Computed values

formula & symmetry & case & method & remark & result \\
\hline
PdSeO$_{3}$ & No. 11 & F$_{O}$, Wyckoff 4f, x = 0.3, y = 0.54, z = 0.29 & HSE06 & - & transition level above valence band (+1/0) 1.24 eV; transition level below conduction band (+1/0) 1.60 eV; transition level above valence band (0/-1) 1.51 eV; transition level below conduction band (0/-1) 1.34 eV \\
CaCu$_{2}$S$_{2}$ & No. 164 & small hole polaron & r²SCAN & no self-trapped carrier was found & trapping energy 0.00 eV \\
(001) BaPt$_{2}$S$_{3}$ surface & No. 92 & outermost layer BaS$_{2}$ (out of BaS$_{3}$), subsurface 2 Pt, from the bulk band edges & r²SCAN & - & electron affinity 2.5 eV \\
ZrTi$_{7}$N$_{8}$ & No. 225 & single silicon impurity atom & r²SCAN & it replaces Zr; with a chemical potential of -2.88 eV for the replaced atom & heat of solution from its element 0.57 eV \\
Ga2Hf5N3 & R-3m & (01-12) surface, ending in Ga over Hf, Hf, N and HfN & r²SCAN & - & tensile surface stress averaged over directions 2.2 N/m \\
(010) mullite-type Bi$_{2}$Ga$_{4}$O$_{9}$ surface & - & outermost layer Bi (out of BiGa), subsurface 2 O, Ga (out of BiGa), O, O, Ga$_{2}$O, O, O, BiGa, 2 O, 2 O, BiGa and O, from the bulk band edges & HSE06 & - & ionization energy 6.8 eV \\
cubic ZnIn$_{2}$S$_{4}$ & No. 227 & S$_{In}$, in the growth environment that most promotes this defect & r2SCAN with HSE06 band edges & - & formation energy with Fermi level in mid gap 2.28 eV \\
NbV2S & Cmcm & (010) surface, ending in S over 2 V & r²SCAN & - & work function 4.3 eV \\
Zn$_{4}$Se$_{3}$S & No. 160 & F$_{Se}$, at (0, 0, 0.81) on Wyckoff site 3a, growth optimized to form this defect & r2SCAN with HSE06 band edges & - & formation energy with Fermi level in mid gap 1.10 eV \\
(100) K$_{2}$VO$_{2}$F$_{3}$ surface & No. 62 & outermost layer a half-occupied layer of F, subsurface KF & r²SCAN & - & surface energy 0.3 J/m2 \\
CaMg$_{3}$SiN$_{4}$ & No. 88 & V$_{N}$, Wyckoff site 16f, x = 0.1, y = 0.42, z = 0.45 & r2SCAN with HSE06 band edges & further charges may be stable & emission width at 300 K (electron capture at charge +2) 0.59 eV \\
zinc-blende GaAs & F-43m & Se on As's site next to a vacancy of As & HSE06 & the host may rearrange around Se_As–v_As(0); Se_As–v_As can rearrange into a lower defect; v_As can rearrange into a lower defect & binding energy (positive if they attract) (Fermi level at mid-gap) 0.33 eV; binding energy (positive if they attract) (between neutral defects) 1.28 eV \\
K$_{6}$Si$_{2}$O$_{7}$ & No. 14 & B$_{Si}$ & r2SCAN with HSE06 band edges & - & emission width at 300 K (electron capture at charge 0) 0.81 eV \\
bixbyite In2O3 & Ia-3 & C on O's site next to Sn on In's site & PBE0 & C_O–Sn_In(+7) has rearranged away from the named sites; C_O–Sn_In(+7) may not be converged; C_O(+6) may not be converged & binding energy (positive if they attract) (C_O(+6) + Sn_In(+1) → C_O–Sn_In(+7)) -2.36 eV \\
monoclinic HfO$_{2}$ & No. 14 & S$_{O}$–Sr$_{Hf}$ pair & r²SCAN & - & binding energy (positive if they attract) (S_O(+4) + Sr_Hf(-2) → S_O–Sr_Hf(+2)) 2.89 eV; binding energy (positive if they attract) (S_O(+2) + Sr_Hf(-2) → S_O–Sr_Hf(0)) 1.68 eV; binding energy (positive if they attract) (S_O(0) + Sr_Hf(-2) → S_O–Sr_Hf(-2)) 0.49 eV \\
HfPdSb & Pnma & dilute Si solute & r²SCAN & it replaces Sb; with a chemical potential of -0.64 eV for the replaced atom & heat of solution from its element -1.54 eV \\